Simulation summary

* HfZrTi₂O₈ (space group Cm): DFT (PBE) (remark: doubtful: the cell may not be fully relaxed) volume 13.0 A^3/atom
* TiSiC₂ (space group P3m1), at 3 GPa: DFT (PBE) conduction-band effective mass 0.93 m0
* K₂BaSi₄ (space group Ima2), -0.75% biaxial strain in the (001) plane: DFT (PBE) volume 30.6 A^3/atom
* CuGeSeTe (space group P4/mmm): DFT (PBEsol) bulk modulus 71 GPa
* hexagonal La2O3 (space group P-3m1), -3% biaxial strain in the (0001) plane: DFT (PBEsol) lattice parameter a 3.787 Å, c-axis lattice parameter 6.269 Å, density ρ 6.946 g cm⁻³, average nearest-neighbor distance ⟨dNN⟩ 2.374 Å, minimum first-shell distance around O 2.299 Å, longest O bond length in the first coordination shell 2.676 Å [experimental value: unstrained La2O3 (P-3m1): density 6500 kg/m³, or 6.5 g/cm³; unstrained La2O3 (hexagonal, P-3m1): a = 3.938, c = 6.136 Å (precipitate in Ti alloy)]
* Hf₃ZrN₂ (space group Cc): PET-OMat-S (machine-learned potential) volume 15.7 A^3/atom
* Na₄LiBr₅ (space group I4/mmm): DFT (PBE) volume 26.3 A^3/atom
* Sn₃GeO₄ (space group Cm), at 1 GPa: B3LYP computed direct band gap 2.902 eV